Computed values

When LaAsO4 (I41/amd) (at 4 GPa) is calculated with DFT (LDA), the V/N is 14.1 Å^3/atom.
We ran DFT-PBEsol on HfZrMo4N6 (P312) and found that its bulk elastic modulus is 332 GPa.
Experimentally, unstrained Ga0.6In0.4Sb (alloy, F-43m) has a band gap of 0.4 eV (polycrystal, 300 K, electrical and optical). We ran DFT-PBEsol on indium gallium antimonide (In₂Ga₃Sb₅) (Imm2) (-2.4% uniaxial strain along [100]) and found that its calculated band gap is 0.00 eV.
When SnGe2Si3N8 (Pm) (+2% uniaxial strain along [001]) is calculated with PET-OMat-S (machine-learned potential), the V/N is 12.3 Å^3/atom.
When YSc6AlN8 (Pm) is calculated with SevenNet-l3i5 (machine-learned potential), the E_form is -1.75 eV/atom.
When hexagonal WSi2 (P6222) (-1% biaxial strain in the (11-20) plane) is calculated with DFT-PBEsol, the strain energy is 4.619 meV per atom and the direction-averaged in-plane stress σ_ip (positive for tension) is -5.599 GPa.
When Ti₃Pd₃GeSi₂ (P6̄2m) (at 12 GPa) is calculated with DFT-PBE, the calculated band gap is 0.00 eV.
We ran DFT-PBEsol on silver bismuth selenide (AgBiSe₂) (I4₁/amd) and found that its energy relative to the P4/mmm phase is -48.85 meV per atom.
We ran B3LYP on lithium magnesium aluminum fluoride (LiMgAlF₆) (P3̄1c) and found that its calculated smallest valence-to-conduction band gap at the same k-point is 10.16 eV.
When TaNbCo₃Cu₃ intermetallic (P6̄m2) (+2.4% biaxial strain in the (11-20) plane) is calculated with DFT-PBEsol, the V/N is 12.5 Å^3/atom.
We ran LAK on In₃Al₂PSb₄ (R3m) (remark: doubtful: it includes the strain energy of another functional's geometry) and found that its E_form is -0.23 eV/atom.
When scandium indium nitride (Sc₃In₂N₅) (R3̄m) is calculated with DFT-PBEsol, the a-axis lattice constant is 3.222 angstrom, the cell parameter along the c axis is 39.18 angstrom, the theoretical density is 6.147 g/cm³, the average nearest-neighbor distance is 2.262 angstrom, the shortest In nearest-neighbour distance is 2.305 angstrom and the maximum distance from In to its first-shell neighbors is 2.308 angstrom.
We ran TPSS on SnNbTe4 (P-6m2) (at 4 GPa) and found that its DOS near E_F (about ±0.2 eV) is 0.885 states/eV per atom.
When PbZr₃O₄F₆ (Fm3̄m) (at 8 GPa) is calculated with DFT-PBEsol, the a-axis lattice constant is 10.75 angstrom, the theoretical density is 7.052 g/cm³, the average nearest-neighbor distance is 2.151 angstrom, the shortest O nearest-neighbour distance is 2.115 angstrom, the maximum distance from O to its first-shell neighbors is 2.115 angstrom and the relative volume variation is -4.139 %.
When Hf₂ZrS₅Se (P3m1) (-1.5% biaxial strain in the (0001) plane) is calculated with r2SCAN+D3(BJ), the V/N is 22.3 Å^3/atom.
We ran DFT-PBEsol on ScInGa2O6 (P-3m1) and found that its Debye temperature from elastic constants is 553.6 K.